{"compound": "ZrPtIn", "space_group": "F-43m", "method": "HSE", "calculated band gap [eV]": 0.00}
{"compound": "Mn2Fe3Co", "space_group": "P3m1", "system": "nickel dopant on a cobalt site, 1/6 substitution", "method": "PBEsol+DMFT", "largest screened d-shell local moment in the paramagnetic phase [Bohr magnetons]": 2.495, "highest instantaneous on-site magnetic moment of the d electrons [Bohr magnetons]": 2.988}
{"compound": "FeCo3Ga2", "space_group": "P-3m1", "method": "HISS", "density of states within about 0.4 eV of the Fermi energy [states/eV per atom]": 0.442, "degree of spin polarisation around E_F [%]": -48.34, "max. atomic spin moment m_s [Bohr magnetons]": 3.246}
{"compound": "Ni3AuO", "space_group": "Pm-3m", "system": "neutral nickel-on-gold antisite defect, calculated in a cell of 35 atoms", "method": "r²SCAN", "density of states within about 0.4 eV of the Fermi energy [states/eV per atom]": 0.904, "degree of spin polarisation around E_F [%]": -16.41, "total spin magnetic moment of the cell [Bohr magnetons]": 3.162, "max. atomic spin moment m_s [Bohr magnetons]": 0.975}
{"compound": "LaOBr(100)", "space_group": "P4/nmm", "system": "12.3 Å thin film", "method": "r²SCAN", "mean NN distance [Å]": 2.629, "vertical distance between the film's topmost and bottommost nuclei [Å]": 10.47, "minimum atomic pair distance r_min [Å]": 2.262}
{"compound": "In3Ga2ScN6", "space_group": "Pmm2", "method": "MACE-MPA-0 (machine-learned potential)", "aggregate shear-wave velocity V_S [km/s]": 3.024, "elastic Debye temperature θ_D [K]": 414.9}
{"compound": "AgSnBi", "space_group": "I4mm", "method": "OFR2", "density of states within about 0.2 eV of the Fermi energy [states/eV per atom]": 0.476}
{"compound": "Ga6Al2NP7", "space_group": "R3m", "system": "selenium dopant on a phosphorus site (site 3 of 7), 1/21 substitution", "method": "HSE", "calculated occupied-unoccupied gap [eV]": 0.000}
{"compound": "Sr3ScTa2O9", "space_group": "P-3m1", "method": "LDA", "density of states within about 0.4 eV of the Fermi energy [states/eV per atom]": 0.181}
{"compound": "BGe5N8", "space_group": "Cc", "system": "pair arrangement: intermediate", "method": "GGA-PBEsol", "remark": "doubtful: the moment doesn't fit the electron count, so bands are partly filled on this k-mesh", "total spin magnetic moment of the cell [Bohr magnetons]": 0.500, "max. atomic spin moment m_s [Bohr magnetons]": 0.138}
{"compound": "MgMnAu2", "space_group": "P4/mmm", "system": "Zn substituting for Mn, 1 in 8", "method": "GGA-PBEsol", "length of lattice vector a [Å]": 3.196, "cell length c [Å]": 6.445, "mean distance between the dopant and its 8 nearest neighbours [Å]": 2.724, "ΔV/V (per-atom volumes) [%]": -0.253}
{"compound": "Nb12MoAl3", "space_group": "Pmmm", "system": "neutral aluminum vacancy (site 1 of 2), calculated in a cell of 32 atoms", "method": "GGA-PBEsol", "density of states within about 0.4 eV of the Fermi energy [states/eV per atom]": 1.062}
{"compound": "In8P3Sb5", "space_group": "Cm", "method": "SG4", "calculated occupied-unoccupied gap [eV]": 0.000}
{"compound": "Ru2CuAl3(001)", "space_group": "Pmma", "system": "12.6 Å thin film", "method": "r²SCAN", "mean NN distance [Å]": 2.533, "vertical distance between the film's topmost and bottommost nuclei [Å]": 10.54, "minimum atomic pair distance r_min [Å]": 2.512}
{"compound": "Li3MoO3F3", "space_group": "R3", "system": "neutral Li vacancy (site 2 of 3), 40-atom cell", "method": "r²SCAN", "average outward breathing displacement of the defect's nearest neighbours [Å]": 0.113, "maximum host-atom displacement [Å]": 0.134}
{"compound": "NaAgC2", "space_group": "P4/mmm", "method": "r²SCAN", "compression modulus [GPa]": 42}
{"compound": "Y2BiO2", "space_group": "I4/mmm", "system": "zinc dopant on a bismuth site, 1/5 substitution", "method": "r²SCAN", "length of lattice vector a [Å]": 3.892, "cell length c [Å]": 13.09, "mean distance between the dopant and its 20 nearest neighbours [Å]": 3.677, "ΔV/V (per-atom volumes) [%]": -1.797}
{"compound": "Sc3MnAl3Si2", "space_group": "P31m", "system": "germanium dopant on a silicon site, 1/6 substitution", "method": "r²SCAN", "remark": "not the ground state; doubtful: the cells may differ in a second way, such as a distortion that only some of them made, so their differences needn't come from the stated change", "density of states within about 0.4 eV of the Fermi energy [states/eV per atom]": 0.423, "degree of spin polarisation around E_F [%]": -28.45, "max. atomic spin moment m_s [Bohr magnetons]": 2.527}
{"compound": "CaCu2Pd2Zn2", "space_group": "Imm2", "method": "GGA-PBEsol", "density of states within about 0.4 eV of the Fermi energy [states/eV per atom]": 0.292, "ΔH_mix relative to CaCu4Zn2 (I4/mmm) and CaPd4Zn2 (I4/mmm) [meV/atom]": -50.88}
{"compound": "Co4NiSi5", "space_group": "P4/m", "system": "Ag substituting for Ni, 1 in 4", "method": "GGA-PBEsol", "density of states within about 0.4 eV of the Fermi energy [states/eV per atom]": 0.554, "degree of spin polarisation around E_F [%]": -2.80, "total spin magnetic moment of the cell [Bohr magnetons]": 2.76, "max. atomic spin moment m_s [Bohr magnetons]": 0.186}
{"compound": "InAl5As6", "space_group": "C2", "method": "r²SCAN", "remark": "doubtful", "average electron effective mass [m_e]": 0.32}
{"compound": "EuIrSn2", "space_group": "Cmcm", "method": "r²SCAN", "calculated band gap [eV]": 0.00}
{"compound": "ZrNi2Ge3(101)", "space_group": "I4/mmm", "system": "7.7 Å thin film", "method": "GGA-PBEsol", "surface formation energy [J m-2]": 1.75}
{"compound": "In2HfO5", "system": "film with its surfaces parallel to the (001) planes, ≈11-Å-thick layer with the outermost In substituted by Sc, indices in the ordered crystal's lattice basis", "method": "r²SCAN", "IP [eV]": 5.54}
{"compound": "In4Al3N7", "space_group": "I-4m2", "method": "r²SCAN", "length of lattice vector a [Å]": 3.324, "cell length c [Å]": 33.34}
{"compound": "full-Heusler FeCo2Ge", "system": "aluminum dopant on a germanium site, 1/8 substitution", "method": "SevenNet-l3i5 (machine-learned potential)", "substitutional energy [eV]": -0.70}
{"compound": "ZrTiSe4", "space_group": "P2/m", "method": "r²SCAN+rVV10", "length of lattice vector a [Å]": 6.112, "b [Å]": 3.674, "cell length c [Å]": 6.367, "lattice angle β of the conventional cell [°]": 90.04}
{"compound": "La2PdAl2", "space_group": "C2/m", "method": "r²SCAN+rVV10", "density of states within about 0.4 eV of the Fermi energy [states/eV per atom]": 0.704}
{"compound": "VMo2NbS8", "space_group": "Cm", "system": "neutral molybdenum vacancy (site 2 of 2), 24-atom supercell, elemental reference states", "method": "PET-OMat-S (machine-learned potential)", "remark": "doubtful: it includes the strain energy of another functional's geometry", "energy of formation [eV]": 5.13}
{"compound": "Mo2S3Te", "space_group": "Cm", "method": "HSE06+D3", "calculated band gap [eV]": 1.33}
{"compound": "Fe3Al2B2", "space_group": "Cmmm", "system": "(110) surface, 8.5 Å film", "method": "GGA-PBEsol", "surface formation energy [J m-2]": 3.21}
{"compound": "BeO", "space_group": "F-43m", "system": "(110) surface, 13.4 Å film", "method": "LDA", "electron affinity χ [eV]": 1.62, "expt.": "BeO (P63mc): electron affinity 1.5 eV"}